Simulation summary

rVV10 run on S4 Te2 Zr3 in P-3m1, under biaxial strain of -0.5% in the (0001) plane (remark: without LO-TO splitting) finished: highest Γ-point phonon frequency = 309 cm-1
HSEsol run on Co2 Hf1 Sc3 in Fmm2 (remark: without LO-TO splitting) finished: highest Γ-point phonon frequency = 258 cm-1
Tersoff (force field) run on C1 Si3 in C2/m, under biaxial strain of +1.5% in the (001) plane (remark: without LO-TO splitting) finished: highest Γ-point phonon frequency = 1133 cm-1
PBEsol run on Bi1 In2 Sb1 Se4 in P2/m, under biaxial strain of +1.6% in the (001) plane (remark: without LO-TO splitting) finished: highest Γ-point phonon frequency = 134 cm-1
HSE06 run on C1 Ir1 in P63/mmc (remark: without LO-TO splitting) finished: highest Γ-point phonon frequency = 127 cm-1
PBEsol run on Ga2 In1 P3 in Cmc21 (remark: without LO-TO splitting) finished: highest Γ-point phonon frequency = 379 cm-1
PBEsol run on Ca2 Cu3 Ga1 in Cm (remark: without LO-TO splitting) finished: highest Γ-point phonon frequency = 219 cm-1
PBEsol run on Ba1 Ga1 Pt1 Sr1 in R3m (remark: without LO-TO splitting) finished: highest Γ-point phonon frequency = 184 cm-1